First-principles data

compound, space group, system, observed, theory, remark, result
Ba2SrFeO6, I4/m, -, -, PBEsol, -, a 5.901 angstrom; c-axis lattice parameter 8.395 angstrom; ρ 5.841 g/cc; avg. NN distance r_NN 2.087 angstrom
In₂AgCuNi₂, "Amm2, no. 38", -, -, MACE-MPA-0 (machine-learned potential), without LO-TO splitting, ω_max(Γ) 225 cm^-1
GaAlAsSb, P2/m, -, -, PET-OMAD-S (machine-learned potential), -, min. optical phonon freq. at Γ (imag. as negative) 31.95 cm^-1
AlCo₄Nb, "F4̄3m, no. 216", -, -, HSE06, -, ΔE_f 0.28 eV atom⁻¹
L21 AlCo₂Zr, -, -, -, MACE-MPA-0 (machine-learned potential), -, volume per atom 13.9 Å³/atom
SrCaS2O8, R-3, "+1.6% uniaxial strain along [0001], other dimensions held", -, HSE06, -, calculated smallest valence-to-conduction band gap at the same k-point 7.964 eV; directionally averaged hole effective mass (harmonic mean) 2.826 m₀; strain energy 0.310 meV atom⁻¹; longitudinal stress in uniaxial tension (+) or compression (−) 0.975 GPa
TiMoSi6C8, R3m, -, -, OFR2, -, density of states within about 0.4 eV of the Fermi energy 0.151 states/eV per atom
Pd₂Ge₃, "P6₃/mmc, no. 194", -, -, rev-vdW-DF2, -, volume per atom 18.5 Å³/atom
Al₃Ru₃NbTi, "Pmm2, no. 25", -, -, PBEsol, -, calculated VBM–CBM gap 0.00 eV
ZnCaSi, "P6̄m2, no. 187", -, -, MACE-MPA-0 (machine-learned potential), -, stiffness matrix element C44 30.36 GPa; polycrystalline Poisson's ratio ν (Hill average) 0.220; longitudinal wave velocity of the polycrystalline aggregate 5.487 km s⁻¹; polycrystalline transverse sound velocity 3.287 km s⁻¹; Debye temperature derived from elastic moduli 389.2 K
Bi₂CaGeO₆, "R3, no. 146", -, -, HSE06, -, calculated smallest valence-to-conduction band gap at the same k-point 4.268 eV; median ħω of optical transitions 7.359 eV
Ta2CoAl4, Cm, -, -, r2SCAN, -, volume per atom 15.3 Å³/atom
L12 trinickel aluminide, -, -, bulk modulus = 174.3 GPa (γ'), PBEsol, -, B_0 202 GPa
Al₂InScN₄, "P4/mmm, no. 123", on the lattice of ScInGa2N4, -, r2SCAN, -, calculated VBM–CBM gap 1.85 eV
In₂Ni₂Cu, "P3̄m1, no. 164", -, -, MACE-MPA-0 (machine-learned potential), -, stiffness matrix element C44 45.03 GPa; polycrystalline Poisson's ratio ν (Hill average) 0.356; longitudinal wave velocity of the polycrystalline aggregate 4.074 km s⁻¹; polycrystalline transverse sound velocity 1.924 km s⁻¹; Debye temperature derived from elastic moduli 253.6 K
SnY₃N, "Pm3̄m, no. 221", -, -, PBEsol, -, min. optical phonon freq. at Γ (imag. as negative) 115.0 cm^-1